When CaPbCl2I2 [P-1] is calculated with rVV10, the calculated density is 4.420 g/cm3, the mean distance to the closest neighbouring atom is 2.918 Å, the lattice constant a is 6.991 Å, the b is 8.730 Å, the cell length c is 8.813 Å and the avg. NN distance at the Ca site (5 neighbors) is 2.916 Å.
We ran r2SCAN+D3(BJ)-ATM on InAl4SbAs4 [Imm2] (+1.5% isotropic strain within the (001) plane) and found that its average high-frequency dielectric constant is 9.463 and its orientationally averaged refractive index in the long-wavelength limit is 3.076.
When KRbAl2Si2 [P4mm] is calculated with LDA, the average volume per atom is 24.3 Å3/atom.
When Ta4Cu3 [P6/mmm] is calculated with PBEsol, the average volume per atom is 14.9 Å3/atom.
We ran PBEsol on ScHfIrPd [F-43m] and found that its average volume per atom is 17.1 Å3/atom.
When MnZnSe2 [P-4m2] is calculated with HSE06, the magnetization M is 0.00 μB/atom.
When InGeTe3 [P-31m] is calculated with mTASK, the average electron effective mass is 0.18 m₀.
We ran MACE-MPA-0 (machine-learned potential) on MgBeZn2Te4 [R3m] (-0.8% biaxial strain in the (10-10) plane) (remark: without LO-TO splitting) and found that its highest Γ-point phonon frequency is 480 cm⁻¹.
We ran r2SCAN on ordered Sr0.25Ca0.75S [P4/mmm] (uniaxial ε_[110] = +1.5%, ε⊥ = 0) and found that its static dielectric constant ε0 is 11.9.
We ran r2SCAN on CsZnTlF4 [I4mm] (uniaxial ε_[001] = +3%, ε⊥ = 0) and found that its lowest q = 0 optical phonon frequency ν_opt (minus sign if imaginary) is 32.26 cm⁻¹, its average high-frequency dielectric constant is 2.720, its orientationally averaged refractive index in the long-wavelength limit is 1.649 and its ne − no is -0.048.
We ran PBEsol on KGaSi [P-6m2] and found that its formation energy per atom is -0.12 eV/atom.
We ran PBEsol on MgRuO4 [Pnc2] (-0.8% biaxial strain in the (001) plane) and found that its lowest q = 0 optical phonon frequency ν_opt (minus sign if imaginary) is 161.0 cm⁻¹.
When chalcopyrite AgInS2 [I-42d] is calculated with PBEsol, the highest phonon frequency at q = 0 for the cell used in the calculation is 311.9 cm⁻¹.
We ran r2SCAN+SOC on ScSnTe [P4/nmm] (external pressure of 4 GPa) and found that its average volume per atom is 23.9 Å3/atom.
When ordered Mo0.5W0.5C [P6_3/mmc] is calculated with EV93, the average DOS within approximately ±0.2 eV of the Fermi level is 0.276 states/eV per atom.
We ran PBEsol on L12 PtAu3 [Pm-3m] and found that its average DOS within approximately ±0.4 eV of the Fermi level is 0.481 states/eV per atom and its highest phonon frequency at q = 0 for the cell used in the calculation is 169.2 cm⁻¹.